crystal, space group, system, functional, remark, result
Ba4SrB3N6, No. 229, "Ca substitutional on Ba (CaBa), site fraction 1/8", OFR2, -, density of states within about 0.4 eV of the Fermi level 0.438 states/eV per atom
Nb2IrPdSi2, Pmc21, "Zn substituting for Si (site 1 of 2), 1 in 8", DFT-r2SCAN, -, substitution energy 1.5 eV
FrRbMnF5, No. 47, "Ge substitutional on Mn (GeMn), site fraction 1/4", RS-DDH, -, calculated widest gap near the Fermi level 4.735 eV; calculated gap between filled and empty levels 4.735 eV; net spin moment of the cell 5 μB; largest spin moment on one atom 4.634 μB
Ti4NO, I41md, -, SevenNet-0 (machine-learned potential), -, volume 12 Å³ per atom
Ni2AgIn, P-3m1, "(10-10) surface, 5.8 Å film", r²SCAN+rVV10, -, density of states within about 0.2 eV of the Fermi level 0.957 states/eV per atom
Sc3CAs (100) surface, No. 63, t_film = 7.1 Å, SOGGA, -, work function 3.1 eV
Mn2Rh3Ge (11-20) surface, No. 164, t_film = 6.4 Å, DFT-HSE06, -, work function 4.5 eV
AuAlS2, No. 12, -, r²SCAN+SOC, -, calculated band gap 1.9 eV
SrMg2In6 (100) surface, No. 71, t_film = 8.9 Å, WC, doubtful: it includes the strain energy of another functional's geometry, surface energy 0.7 J/m²
HfSSe, -, "neutral Se-on-Hf antisite defect (SeHf) (next to 2 S and 4 Se) in a sheet, 36 atoms/cell", DFT-HSE06, -, electron affinity 4.8 eV
Ba2IrAgN, No. 123, "neutral missing Ba atom (VBa), 30 atoms/cell", DFT-r2SCAN, -, density of states within about 0.4 eV of the Fermi level 0.375 states/eV per atom
Cs2LaAgI6 (10-10) surface, No. 164, t_film = 21.7 Å, DFT-PBEsol, -, electron affinity 2.6 eV
TaVSi, No. 62, "Ga substitutional on Si (Ga_Si), site fraction 1/8", r²SCAN+SOC, -, density of states within about 0.4 eV of the Fermi level 0.380 states/eV per atom
bcc tantalum, -, -, LAK, -, density of states within about 0.4 eV of the Fermi level 1.283 states/eV per atom
Ir5Ge7, No. 107, -, DFT-r2SCAN, -, density of states within about 0.4 eV of the Fermi level 0.376 states/eV per atom
Sn2SiGe3, I-4m2, "(100) surface, 8.4 Å film, hydrogen-capped", DFT-PBEsol, -, ionization energy 4.4 eV
BaRh2In, -, "(10-10) thin film, thickness ≈ 12 Å, indices referred to the ordered cell, Cu substituted for the outermost Rh", HSE12, -, calculated band gap 0.0 eV
MnSn2O2Cl2, -, "S substitutional on Cl (SCl) in a sheet, site fraction 1/10", DFT-HSE06, not the ground state, electron affinity 5.0 eV
G-phase Ti6Co7Al16, -, -, DFT-r2SCAN, doubtful: it includes the strain energy of another functional's geometry, formation energy -0.5 eV per atom
Y3Rh2NiIn3, No. 189, -, DFT-PBEsol, without LO-TO splitting, highest zone-center phonon 204 cm⁻¹
ZnInNO, No. 26, -, DFT-r2SCAN, -, calculated band gap 0.2 eV
Fe2AlB2, P4/mbm, "Pb substituting for Al, 1 in 6", DFT-r2SCAN, -, substitution energy 5.9 eV
Fe6MnCo2, No. 148, -, DFT-r2SCAN, -, volume 12 Å³ per atom
Mg2Ag2In (100) surface, No. 127, t_film = 7.5 Å, DFT-PBEsol, -, work function 3.9 eV
Y6As2PTe3, P-1, "neutral P-on-As antisite, 36-atom cell", r²SCAN+D3(BJ), -, density of states within about 0.4 eV of the Fermi level 0.337 states/eV per atom
CuAlGe, No. 216, -, DFT-r2SCAN, -, volume 16 Å³ per atom
NbW3Mo2C3, No. 156, "neutral missing W atom (VW) (site 3 of 3), 36 atoms/cell", DFT-PBEsol, -, density of states within about 0.4 eV of the Fermi level 0.431 states/eV per atom
PtCoNi2Si2, No. 99, -, PBEsol+DMFT, -, calculated band gap 0.0 eV
ZrTiN2, No. 164, -, DFT-r2SCAN, -, lattice constant a 3.124 Å; lattice constant c 15.30 Å
Sb2Se3S, No. 8, -, PET-OMat-S+D3(BJ) (machine-learned potential), -, bulk modulus 31 GPa
SrPtH4, No. 71, "Ag substitutional on Pt (AgPt), site fraction 1/6", DFT-PBEsol, -, substitution energy 2.9 eV
TaRh, P2/m, "(001) surface, 18.1 Å film", DFT-PBEsol, -, work function 4.7 eV